[r2SCAN+rVV10] Ti2ZrTe4 (C2/m): nearest neighbours (Ti–Te) = 2.74 Å, nearest neighbours (Zr–Te) = 2.89 Å
[r2SCAN] 4H-Ge (P63/mmc): energy above hull = 8 meV/atom, cohesive energy = 3.87 eV/atom, density = 5.29 g/cm³; vs experimental value: Ge (Fd-3m): cohesive energy 3.87 eV per atom; Ge (cubic, Fd-3m): density 5.323 g/cm³ (298 K)
[r2SCAN+rVV10] Rb2SCl4 (I4/mmm): electron density of states mass = 4.1 m_e, effective density of conduction states at 300 K = 2.1e+20 per cm³, distance to the next conduction band = 0.62 eV, hole mass = 14 m_e, hole density of states mass = 16 m_e, effective density of valence states at 300 K = 1.6e+21 per cm³
[r2SCAN] Ca2Pt2Al3Sn (Cm) (remark: metallic, and in good metals electrons carry most of the heat): bulk over shear modulus = 1.56, longitudinal sound speed = 4.44 km/s, transverse sound speed = 2.61 km/s, mean sound speed = 2.89 km/s, Debye temperature = 315 K, minimum lattice thermal conductivity = 0.72 W/(m K)
[r2SCAN+U] LiCrMo2O8 (P-1): bulk modulus = 62 GPa
[r2SCAN] Hf2PdP2 (P63/mmc): shear modulus = 61.1 GPa, Young's modulus = 163 GPa, Poisson ratio = 0.34, density = 10.3 g/cm³, hydrostatic bulk modulus = 164 GPa, universal anisotropy index = 0.66
[r2SCAN] FeMoV4 (P4/mmm): volume = 13.4 Å³ per atom
[r2SCAN+rVV10] Ba8Se3S4 (C2/m): states at the Fermi level per eV per atom of its element (Ba 5d) = 0.52, states at the Fermi level per eV per atom of its element (Se 4p) = 0.021, states at the Fermi level per eV per atom of its element (S 3p) = 0.023